We ran HSE06 on a slab model of the (010) surface of Sc₃In₂Se₆ (about 12 Å thick, orientation given in the ordered crystal's axes, with bismuth in place of the outermost indium) and found that its work function φ is 4.2 eV.
We ran HSE06 on a (110)-oriented surface of SrCa₂Au₃ (P4/mmm) (12.9 Å thick layer) and found that its work function φ is 2.7 eV.
When neutral interstitial nickel in MgNi₆Ga₈ (R3̄) (30-atom supercell) is calculated with r2SCAN, the DOS near EF (about ±0.4 eV) is 0.337 states/eV per atom.
We ran r2SCAN+D4 on a neutral antimony-site vacancy (site 1 of 3) in In₇GaAs₅Sb₃ (R3m) (48-atom supercell) (remark: doubtful) and found that its net magnetic moment of the simulation cell (spin only) is 0.317 μ_B and its highest spin magnetic moment among all atomic sites is 0.038 μ_B.
We ran MS-B86bl on fluorine-site hydrogen (site 2 of 3) in SbAuF₆ (P1̄) (substituted fraction x = 1/24) (remark: doubtful: it includes the strain energy of another functional's geometry) and found that its ΔE_sub is 2.0 eV.
When the (010) surface of PtAg3 (C2/m) (8.5 Å film) is calculated with BEEF-vdW, the work function φ is 4.7 eV.
When platinum-site lithium in L12 Pt₃Ag (Pm3̄m) (substituted fraction x = 1/24) is calculated with rev-vdW-DF2 (remark: doubtful: it includes the strain energy of another functional's geometry), the ΔE_sub is -0.9 eV.
When a (110)-oriented surface of Ga₂PBi (I4̄2d) (6.2 Å thick layer) is calculated with r2SCAN, the surface energy per unit area is 0.6 J/m².
We ran LDA on Bi₂Sb₃GaTe₉ (Cm) (remark: doubtful: it includes the strain energy of another functional's geometry) and found that its formation energy is -0.1 eV/atom.
We ran PBEsol on a neutral carbon-site vacancy (site 3 of 3) in Nb₂VWC₃ (R3m) (28-atom supercell) and found that its DOS near EF (about ±0.4 eV) is 0.596 states/eV per atom.
We ran PBEsol on the (010) surface of Pb4SnSTe4 (Cm) (6.9 Å film) and found that its valence band maximum below the vacuum level is 4.4 eV.
When InAl₄GaSe₅S (Cm) is calculated with r2SCAN+D3(BJ), the formation energy is -0.8 eV/atom.
We ran LDA on a (112̄0)-oriented surface of Y₂NiZnO₆ (R3̄) (5.4 Å thick layer) and found that its valence band maximum below the vacuum level is 6.4 eV.
We ran r2SCAN on neutral hydrogen in an interstitial position in NiCu₆Zn (P4/mmm) (32-atom supercell) and found that its displacement d_max of the most displaced host atom is 0.082 Å.
When a neutral gallium antisite on the palladium site in MgPdGa (P6̄m2) (36-atom host supercell, chemical potentials taken from the elemental phases) is calculated with optB88-vdW (remark: doubtful: it includes the strain energy of another functional's geometry), the ΔEf is 1.3 eV.
We ran PBEsol on Pd₂Si (P31m) and found that its DOS near EF (about ±0.4 eV) is 0.224 states/eV per atom.
We ran HSE12s on the (001) surface of Ca2NH (Fd-3m) (12.5 Å film) and found that its electron affinity (EA) is 1.3 eV.
When a neutral silicon-site vacancy (site 5 of 6) in SnSi₆ (C2/m) (42-atom supercell) is calculated with HSE06, the calculated occupied-unoccupied gap is 0.000 eV.
We ran PBEsol on Zr₂Sc₁₆As₆P₉S₃ (P1) (near configuration) (remark: doubtful: the reference from which the result counts may be unsound) and found that its pair binding energy (negative = bound) is -0.197 eV.
We ran SevenNet-0 (machine-learned potential) on ZrWCoSi₂ (I4̄m2) (remark: without LO-TO splitting) and found that its highest optical phonon frequency at Γ is 485 cm-1.
We ran BEEF-vdW on a (101̄0)-oriented surface of Ti₃Ir₂In₃ (P6̄2m) (6.3 Å thick layer) and found that its work function φ is 4.4 eV.
We ran HSE06 on tungsten-site tantalum (next to 2 Ge and 8 Si) in WMoGeSi₃ (P4/mmm) (substituted fraction x = 1/8) and found that its DOS near EF (about ±0.4 eV) is 0.121 states/eV per atom.
When the (10-10) surface of MgNi2In (P63/mmc) (3.7 Å film) is calculated with r2SCAN, the work function φ is 4.5 eV.
We ran vdW-DF-cx on Hf₂Zr₅MoC₄N₄ (Cm) (pair in the far arrangement) and found that its DOS near EF (about ±0.4 eV) is 0.281 states/eV per atom.
When scandium-site hafnium in C15 ScIr₂ (substituted fraction x = 1/8) is calculated with r2SCAN, the unit-cell edge length a is 7.370 Å, the ⟨dNN⟩ (dopant site, 16-fold coordination) is 3.082 Å and the change in average atomic volume is -0.102 %.
When a two-dimensional crystal of Ga₂SeS (Imm2) (1 monolayer) is calculated with r2SCAN+D3(BJ), the mean nearest-neighbour (NN) spacing is 2.362 Å, the vertical distance between the top and bottom atoms is 4.834 Å, the unit-cell edge length a is 3.665 Å and the length of lattice vector b is 6.336 Å.
When a neutral Cd vacancy (next to 1 Se and 3 Te) in Cd3ZnSeTe3 (Pm) (32-atom cell, from the pure elements) is calculated with LDA (remark: doubtful: it includes the strain energy of another functional's geometry), the ΔEf is 2.5 eV.
When Ca₄IrCu (C2/c) is calculated with PBEsol, the average volume per atom is 27 A^3/atom.
We ran MACE-MPA-0 (machine-learned potential) on zinc-site aluminum (next to 1 Se and 3 Te) in MgZn₃Se₂Te₂ (P3m1) (substituted fraction x = 1/12) and found that its ΔE_sub is 0.2 eV.
We ran r2SCAN on a neutral Mo-on-Ta antisite (next to 2 Mo and 6 W) in Ta3W3Mo2 (P-1) (32-atom cell, from the pure elements) and found that its ΔEf is 0.1 eV.
When a neutral copper-site vacancy in ZrIr₂Cu (P4/mmm) (32-atom supercell) is calculated with r2SCAN, the DOS near EF (about ±0.4 eV) is 0.736 states/eV per atom.
When niobium-site tungsten in B1 NbC (substituted fraction x = 1/16) is calculated with r2SCAN+SOC (remark: doubtful), the ΔE_sub is 1.7 eV.